Crystal	Space group	System	Theory	Result
Ba3ZnO4	R-3c	at 300 kelvin	r2SCAN meta-GGA	κ_ph 1.9 W m-1 K-1; isotopically pure lattice thermal conductivity 1.9 W m-1 K-1; κ_lat (grain size 100 nm) 1.6 W m-1 K-1; thermal diffusivity due to phonons 0.96 mm²/s; isochoric heat capacity Cv 1.99 MJ/(m³ K); anharmonic phonon linewidth as a percentage of phonon frequency (weighted by heat capacity) 4.8
NdZnSbO	P4/nmm	at 300 kelvin	r2SCAN meta-GGA	κ_ph ∥ a 4.2 W m-1 K-1; κ_L,b 4.2 W m-1 K-1; lattice thermal conductivity along the c axis 2.0 W m-1 K-1